We ran r2SCAN on an O atom (bonded to 3 In and 1 Ga; 3.16 Å from the defect) at an O vacancy (charge 0; the missing O was bonded to 1 In and 2 Ga; nearest metals Ga at 1.5 Å, Ga at 1.8 Å, In at 2.9 Å, In at 2.9 Å and Zn at 3.2 Å) in amorphous In-Ga-Zn oxide (In:Ga:Zn = 1:2:1) (remark: such values missed their lab check; a learned potential made the glass) and found that its ¹⁷O NMR quadrupolar coupling parameter C_Q is 3.19 MHz and its quadrupolar asymmetry is 0.88.
We ran ωB97M-V//r²SCAN+rVV10 on the reaction C3H8(g) → CH(CH3)2* + H* (dissociative adsorption; CH(CH3)2 goes to the Al adatom and H to the N rest atom) at an adatom and the nearest rest atom (bare Al and bare N) on AlN (0001̄) surface, 2×2, Al adatoms, otherwise adsorbate-free (1.00 nm² cell) (remark: r2SCAN+rVV10 missed its lab check on barriers) and found that its E_a from the adsorbed state is 1.26 eV, its TS energy vs. separated reactants is 0.54 eV and its E_a,rev is 2.99 eV.
We ran PBEsol on an ordered alloy with arsenic at a site fraction x = 1/16 on the ruthenium sublattice of elemental ruthenium (#194) (neutral Ru15As cell of symmetry P-6m2, in tension along [0001], other stresses relaxed) (remark: not checked against measurements; earlier instabilities weren't tested; the pure host has one before its peak) and found that its tensile σ_ideal (first true-stress peak) is 36.1 GPa, its engineering tensile strain at peak stress is 11.2 % and its relative change in theoretical tensile strength σ_th vs. the pure host is -24.3 %.
When an O atom (bonded to C; one of 2 alike) of intact adsorbed W(CO)6 on clean, distorted cubic TaN(100) surface (coverage 0.65 per nm²) is calculated with r²SCAN on r²SCAN+rVV10 geometries (remark: the thin slab distorts; the surface is metastable, as it has a lower form; a lower magnetic state wasn't used; a charge-transfer final state, so the main line may lie higher), the Bader charge of O with the core hole (hole charge included) is -0.73 e and the extra electrons in the adsorbate's Bader volumes with the core hole relative to the ground state (overestimate of charge transfer) is 0.88.
We ran HSE06 on Cr on Dy's site in Dy2O3 (Ia-3) (on the 8a site with 6 O neighbours at a mean 2.28 Å) (remark: this method missed its lab check) and found that its most positive stable charge state is 2 e and its lowest thermodynamically stable charge state is -1 e.
We ran r²SCAN+rVV10 on the reaction PH3(g) → PH2* + H* (dissociative adsorption; PH2 goes to the Ga atom and H to the As atom) at two bonded surface atoms (bare Ga and bare As) on clean GaAs(111)A-2×2 (1.66 nm² cell) and found that its length of the newly formed P-Ga bond in the product is 2.34 Å and its length of the newly formed H-As bond in the product is 1.51 Å.
We ran r²SCAN+rVV10 on the reaction Al(CO)* + CO(g) → Al(CO)2* at a top Al atom (originally bonded to 5 F) on (112̄0) face of alpha-AlF₃ (1.39 nm² cell) (remark: not checked against measurements; a state may be metastable) and found that its reaction energy of the ligand uptake step is 0.03 eV.
When interstitial S in TiSi2 (Cmcm) (another low site, S next to 2 Si and 3 Ti, host Si displaced off the lattice sites, 1.13 Å from the nearest ideal Si site) is calculated with r2SCAN (remark: not checked against measurements), the energy relative to the most stable r2SCAN site (S with 3 Si and 2 Ti neighbors) excluding zero-point energy is 0.04 eV.
When non-polar orthorhombic (Pbcn) HfO2 with La on 6.25% of the cation sites and compensating vacancies on 1.56% of the O sites (clamped to the polar phase's (111) plane at +1% biaxial strain, in its own lowest orientation, one quasi-random Hf30La2O63 cell) is calculated with r²SCAN+rVV10 (remark: not checked against measurements), the minimum pseudocubic lattice parameter is 5.031 Å, the b_pc (a_pc ≤ b_pc ≤ c_pc) is 5.206 Å and the length of the longest pseudocubic cell edge is 5.473 Å.
We ran HSE06 on a substitutional Nb impurity at the Si site in β-trisilicon tetranitride (charge -1, spin 1, about Cs symmetry, nucleus: N with 2 Si at 1.69 Å and 1 Nb at 2.13 Å, 2.13 Å from the atom with the most spin) and found that its isotropic part of the nitrogen-14 hyperfine tensor is -3.94 MHz, its dipolar hyperfine coupling T of ¹⁴N (A∥ = A_iso + 2T) is -0.33 MHz, its ¹⁴N quadrupole coupling constant e²qQ/h is -1.53 MHz, its η_EFG is 0.72, its ∫(ρ↑ − ρ↓) dV over the atom's Voronoi cell is 0.067 electrons and its s-projected spin magnetization within the atom's PAW sphere is -0.003 electrons.
We ran HSE06 on a defect pair of a substitutional W impurity at the Hf site and a substitutional Si impurity at the Hf site in m-hafnium(IV) oxide (net spin 1 μB at charge +3 and 0 μB at charge +2) (remark: the same atoms are lower as another defect; the host also self-traps holes; such barriers missed their lab check, and real ones can be far lower) and found that its classical h⁺ capture barrier (CCD curve crossing, q_initial = +2) is 0.22 eV.
We ran r2SCAN on an O atom (bonded to 2 Ga and 1 Zn; 3.21 Å from the defect) at an O vacancy (charge 0; the missing O was bonded to 2 Ga and 1 Zn; nearest metals Ga at 1.4 Å, Ga at 1.6 Å, Zn at 2.4 Å, Ga at 3.1 Å and Ga at 3.3 Å) in amorphous Ga-Zn oxide (Ga:Zn = 2:1) (remark: not checked against measurements; a learned potential made the glass; with the core hole its sign may differ) and found that its initial-state O 1s core-level shift (CLS) from the mean O binding energy in the defect-free film is -0.23 eV and its defect-induced initial-state shift in the O 1s binding energy of the same atom is -0.35 eV.
We ran PBEsol on r²SCAN geometries on a substitutional Ga impurity at the N site in divanadium nitride (#162) (the lowest of the inequivalent sites) (remark: not checked against measurements) and found that its dissolution energy of Ga with bulk Ga and N₂ as reference states is 7.05 eV.
When the reaction Ir(EtCp)(chd)* → Ir(cyclo[C(CHCH3)CHCHCHCH])(chd)* + H* on Ir(211) precovered with 5.5 H per nm² (1.82 nm² cell, chd: 1,3-cyclohexadiene) is calculated with r²SCAN+rVV10//rev-vdW-DF2 (remark: the same calculation in rev-vdW-DF2 missed its lab check on clean surfaces' barriers), the transition-state energy relative to the gas-phase reactant is -3.59 eV.
When a Zn atom (neighbours O at 1.90, 1.93 and 2.08 Å; H at 1.68 Å; nearest metal Ga at 3.05 Å; 1.68 Å from the defect) at an O vacancy with one H 4.0 Å away (charge -1; as H on metal; the missing O was bonded to 2 Ga and 2 Zn; the metals nearest to the vacant site are Ga at 1.3 Å, Zn at 1.8 Å, Zn at 2.0 Å, Zn at 3.1 Å and Ga at 3.6 Å) in amorphous phase of In-Ga-Zn-O with 1:3:6 cation stoichiometry is calculated with LAK on r²SCAN geometries (remark: such values missed their lab check; a learned potential made the glass; metals trap two of the electrons, and in HSE06 such forms are almost never as stable as charge +1; includes a lasting rearrangement of the glass), the ⁶⁷Zn NMR quadrupolar coupling parameter C_Q is -17.4 MHz and the quadrupolar asymmetry is 0.48.
We ran r²SCAN+rVV10 on the band of the Zn-O stretch of O bonded to Al and two Zn (2 modes per cell) at the reacting site after the step O-H* + O-AlCl2* → (O)2AlCl* + HCl (earlier: AlCl3 monomer binds at O-H and loses Cl as HCl) on amorphous InGaZnO₄ surface model (OH coverage = 6.9 nm⁻²) (1.2 nm² cell) (remark: such values missed their lab check in r2SCAN+rVV10; one small patch, and a learned potential made the glass; other bonds also changed, which the equation doesn't show; the product may have lower forms) and found that its ω_harm (lowest mode of the band) is 495 cm⁻¹, its highest harmonic frequency in the band is 509 cm⁻¹, its harmonic vibrational wavenumber for light polarised along the surface normal is 499 cm⁻¹ and its ω_harm (E ∥ surface) is 509 cm⁻¹.
When the reaction Si-OH + H2S → Si-SH + H2O of one molecule with one Si-OH bond in amorphous SiO2 with one OH group to six Si (modelled as Si36O75H6) (at one 1.62 Å bond picked as typical, with the attacked Si bonded to 4 O, and the leaving O to 1 H and 1 Si at an angle of 114° to the bond) is calculated with rev-vdW-DF2 on r²SCAN+rVV10 geometries (remark: barely checked against measurements; the glass is a bond-switching model; probably about 0.2 eV too low, to judge by coupled cluster on molecules; the highest of 2 saddles), the transition state energy E_TS (referenced to the free gas and pristine glass) is 1.30 eV and the reaction barrier measured from the molecule's most stable state beside the bond is 1.77 eV.
When polar Pca2₁ orthorhombic Hf₀.₅Zr₀.₅O₂ ((011) film at -3% biaxial strain, one quasi-random Hf16Zr16O64 cell, uniform polarization reversal through the tetragonal structure) is calculated with r2SCAN (remark: the same calculation in r2SCAN+rVV10 missed its lab check; real films switch at far lower fields), the E_c (intrinsic, max. path slope, forward) is 12.1 MV/cm and the intrinsic E_c from the steepest slope of the path (backward) is 13.2 MV/cm.
When the etch step NF3(g) → F (on 1 Ge) + NF2 (on 1 O) (NF3 breaking its N-F bond) on GeO₂(110) (rutile, P4_2/mnm, clean surface) (1.07 nm² cell) is calculated with HSE06-D3(BJ)//r²SCAN+rVV10 (remark: not checked against measurements; sensitive to the slab's thickness), the E_a (from the adsorbed state) is 0.72 eV, the E_TS (relative to separated reactants) is 0.52 eV, the E_a,rev is 2.18 eV and the overall E_a (max. rise from any state to a later state) is 0.72 eV.
We ran harmonic transition-state theory on optB88-vdW//rev-vdW-DF2 on the reaction HI* → H* + I* on Mo(110) precovered with 2.3 (Cp) per nm² (1.75 nm² cell) (remark: the same calculation in rev-vdW-DF2 missed its lab check on clean surfaces' barriers; the saddle is mainly another motion than the bond's breaking) and found that its log10 k_fwd (s⁻¹) at 200 °C is 12.5, its log10 k_fwd (s⁻¹) at 300 °C is 12.6, its log10 k_fwd (s⁻¹) at 400 °C is 12.6 and its log10 of the reverse rate constant in s⁻¹ at 300 °C, per site at unit coverages is -8.8.
When an O atom (bonded to 4 In at 2.10 to 2.26 Å) in indium zinc oxide (amorphous, 5 In per 1 Zn) (defect-free, quenched sample 4) is calculated with HSE06 on r²SCAN geometries (remark: such values missed their lab check; a learned potential made the glass), the ¹⁷O NMR quadrupolar coupling parameter C_Q is 1.45 MHz.
We ran r²SCAN+rVV10 on Si₂Cl₆ on a fluorinated bixbyite In₂O₃(111) slab with 3.4 F in bridging sites per nm² (coverage 0.56 per nm², intact) (remark: at best metastable, as a reacted form is lower in r2SCAN+rVV10; a bond of the surface opens) and found that its min. d(Cl–In), adsorbate Cl to surface In is 2.62 Å, its min. d(Si–O), adsorbate Si to surface O is 1.66 Å, its largest adsorption-induced change in Si-Cl bond length is 0.326 Å and its largest Si-Si bond length change upon adsorption is 0.044 Å.
We ran harmonic transition-state theory on optB88-vdW//rev-vdW-DF2 on H atom transfer from adsorbed CH₃CCHCCH₂ to the Al-terminated Ni₂Al₃(101̄1) surface, leaving CH₃CCHCCH* (remark: the same calculation in rev-vdW-DF2 missed its lab check on barriers) and found that its log10 k_fwd (s⁻¹) at 200 °C is 2.7, its log10 k_fwd (s⁻¹) at 300 °C is 4.6, its log10 k_fwd (s⁻¹) at 400 °C is 6.0 and its log10 of the reverse rate constant in s⁻¹ at 300 °C, per site at unit coverages is 2.3.
When the aqueous species Sb(H₂PO₄)(OH)₅⁻ (octahedral, singlet, ligand bound by 1 phosphoryl O, protonated at phosphoryl O ×2; ligand, in any protonation state: phosphate) is calculated with B3LYP-D4/C-PCM with no outer waters, the antimony–phosphoryl O bond length is 2.080 Å, the min. bond length (Sb-OH) is 1.988 Å and the longest Sb–OH bond length is 2.038 Å.
When an O atom (bonded to 4 Zn; 3.54 Å from the defect) at an O vacancy holding one H (charge +1; as H on metal; the missing O was bonded to 4 Zn; nearest metals Zn at 1.9 Å, Zn at 1.9 Å, Zn at 2.1 Å, Zn at 2.6 Å and Zn at 3.2 Å) in indium zinc oxide (amorphous, 1 In per 5 Zn) is calculated with HSE06 on r²SCAN geometries (remark: such values missed their lab check; a learned potential made the glass), the ¹⁷O NMR quadrupolar coupling parameter C_Q is -3.43 MHz.
We ran HSE06 on r²SCAN geometries on an O atom (bonded to 1 In and 2 Ga at 1.86 to 2.17 Å) in amorphous In-Ga oxide (In:Ga = 1:2) (defect-free, quenched sample 7) (remark: such values missed their lab check; a learned potential made the glass) and found that its ¹⁷O NMR quadrupolar coupling parameter C_Q is 4.71 MHz.
When the etch step (*O)3SiF + HF(g) + NH3(g) → (*O)2SiF2 + *OH + NH3(g) (HF breaking the Si-O back bond, with NH3 as the proton's relay; once the site has reacted with 1 HF) on α-quartz SiO₂(0001) with a bare, siloxane-reconstructed surface (1.44 nm² cell) is calculated with r²SCAN+rVV10 (remark: one edge is a state of the slab's back), the HOMO level of the slab before the etch step (E_vac = 0) is -8.63 eV, the slab LUMO energy vs. vacuum before the reaction step is -2.39 eV, the vacuum-aligned highest occupied level of the product slab, free of gaseous products is -8.38 eV and the lowest unoccupied energy level of the slab relative to vacuum after the reaction step and removal of any gaseous product is -2.44 eV.
We ran r²SCAN+rVV10//rev-vdW-DF2 on the reaction H2* → 2 H* on Si-terminated CoSi2(111) precovered with 10.8 H per nm² (1.12 nm² cell) (remark: the same calculation in rev-vdW-DF2 missed its lab check on clean surfaces' barriers) and found that its transition-state energy relative to the adsorbed reactant is 0.80 eV, its reverse E_a relative to isolated adsorbed products is 1.42 eV and its transition-state energy relative to the gas-phase reactant is 0.75 eV.
We ran rev-vdW-DF2 on an ordered monolayer of the carboxylic acid C7HF5O2 (R-COOH → RCOO* + ½ H2, R = pentafluorophenyl) on (111) face of bare aluminum (2.9 molecules per nm², 1 per cell) (remark: this kind of calculation missed its lab check; such changes were mostly too negative; a thicker slab binds a little more weakly) and found that its work function change upon coating is 0.04 eV.
When AlMo₃ (#223) (Cr3Si-type structure, in tension along [100], other stresses relaxed) is calculated with r2SCAN, the lowest phonon frequency at 12.5% tensile strain (small-supercell wavevectors, translational modes excluded, negative if imaginary) is 2.68 THz and the lowest phonon frequency at 17.5% tensile strain (small-supercell wavevectors, translational modes excluded, negative if imaginary) is 1.23 THz.
When the band of the Si-Cl stretch of Cl bonded to Si (one mode per cell) at the reacting site before the step Cl* + H* → HCl(g) (at neighbouring atoms of two dimers in one row (Si-Cl and Si-H)) on otherwise clean Si0.25Ge0.75(001)-2×1 (2.5 nm² cell) is calculated with PBEsol, the average length of the stretching bonds is 2.100 Å.
When an O atom (bonded to 1 In and 2 Ga; 1.75 Å from the defect) at interstitial H (charge -1; as a hydroxyl; nearest metals Ga at 2.3 Å, Ga at 2.3 Å, Ga at 2.7 Å, In at 2.8 Å and In at 2.9 Å) in amorphous phase of In-Ga-Zn-O with 2:3:1 cation stoichiometry is calculated with LAK on r²SCAN geometries (remark: such values missed their lab check; a learned potential made the glass; metals trap two of the electrons, and in HSE06 such forms are almost never as stable as charge +1), the ¹⁷O NMR quadrupolar coupling parameter C_Q is -4.38 MHz.